Computed values

With BEEF-vdW, we obtain for the Mn-Mo-Cr-Ru compound Mn2Mo2Cr3Ru in Pmmm (under 6 GPa) (remark: doubtful) a near-Fermi-level density of states (DOS, window half-width ≈ 0.2 eV) of 1.028 states/eV per atom, a spin polarization P close to the Fermi level of 47.03 % and a max. atomic spin moment m_s of 2.815 Bohr magnetons.
With HISS, we obtain for the Mo-Al compound MoAl2 in I4/mmm (remark: without LO-TO splitting) a highest Γ-point phonon frequency of 336 1/cm.
With PET-OMat-S (machine-learned potential), we obtain for the Y-Zn-In compound YZn4In in Cmmm a bulk modulus B of 70 GPa.
With PBEsol, we obtain for Hf2Si5C7 in R3m a cell volume per atom of 11.8 Å³/atom.